First-principles data

Si: silicon with 2 C and 1 O added, and 2 Si removed, structure 2c6983 was studied in r2SCAN meta-GGA, where its energy from the start equals -2.50 eV.